According to LDA, Sc6NiGa5 in Cmmm has a density of states within about 0.4 eV of the Fermi energy of 0.692 states/eV per atom.

At the PBEsol level, the B_C defect in Ba3RhC3N3 in P63/m (1 in 12) (remark: doubtful) shows a total spin magnetic moment of the cell of 0.144 μB and a maximum spin magnetic moment on a single atom of 0.006 μB.